Computed values

r²SCAN predicts that AuSb₂O₆ [P2₁/c] has an electric field gradient Vzz at Sb of 6.62 ×10²¹ V/m², a Sb-site field-gradient asymmetry parameter of 0.45, an absolute value of eQV_zz/h at the antimony nucleus of 86.9 MHz and a highest NQR transition frequency for Sb of 25.1 MHz.
r2SCAN+U predicts that Al₂FeTeO₈ [Cmmm] has an electric field gradient Vzz at Fe of 10.8 ×10²¹ V/m², a Fe-site field-gradient asymmetry parameter of 0.36, an electric field gradient Vzz at Al of 1.60 ×10²¹ V/m², an Al-site field-gradient asymmetry parameter of 0.62, an absolute value of eQV_zz/h at the aluminum nucleus of 5.68 MHz and a highest NQR transition frequency for Al of 1.60 MHz.
r²SCAN predicts that HfInTlF₆ [P4₂nm] has an electric field gradient Vzz at Hf of 9.44 ×10²¹ V/m², a Hf-site field-gradient asymmetry parameter of 0.81, an absolute value of eQV_zz/h at the hafnium nucleus of 769 MHz and a highest NQR transition frequency for Hf of 153 MHz.
r²SCAN predicts that LaTeO₄F [C2/m] has an electric field gradient Vzz at F of 2.03 ×10²¹ V/m² and a F-site field-gradient asymmetry parameter of 0.55.
r²SCAN predicts that AlInPb₂S₅ [Cmc2₁] has an electric field gradient Vzz at In of 3.23 ×10²¹ V/m², an In-site field-gradient asymmetry parameter of 0.73, an absolute value of eQV_zz/h at the indium nucleus of 60.3 MHz, a highest NQR transition frequency for In of 9.61 MHz, an electric field gradient Vzz at Al of -1.32 ×10²¹ V/m² and an Al-site field-gradient asymmetry parameter of 0.53.
r²SCAN predicts that Au₅Cu₂Pd₂ [P1̄] has an electric field gradient Vzz at Pd of 1.19 ×10²¹ V/m², a Pd-site field-gradient asymmetry parameter of 0.21, an absolute value of eQV_zz/h at the palladium nucleus of 19.0 MHz, a highest NQR transition frequency for Pd of 5.65 MHz, an electric field gradient Vzz at Cu of -1.51 ×10²¹ V/m² and a Cu-site field-gradient asymmetry parameter of 0.10.
r2SCAN+rVV10 predicts that TaO₂At [Cmcm] has an electric field gradient Vzz at Ta of -51.5 ×10²¹ V/m², a Ta-site field-gradient asymmetry parameter of 0.57, an absolute value of eQV_zz/h at the tantalum nucleus of 3950 MHz, a highest NQR transition frequency for Ta of 818 MHz, an electric field gradient Vzz at At of -79.5 ×10²¹ V/m² and an At-site field-gradient asymmetry parameter of 0.03.
r2SCAN+rVV10 predicts that ScY₂La₃Te₆ [C2/m] has an electric field gradient Vzz at Y of 0.32 ×10²¹ V/m², an Y-site field-gradient asymmetry parameter of 0.84, an electric field gradient Vzz at Sc of -0.37 ×10²¹ V/m², a Sc-site field-gradient asymmetry parameter of 0.11, an absolute value of eQV_zz/h at the scandium nucleus of 1.97 MHz and a highest NQR transition frequency for Sc of 0.422 MHz.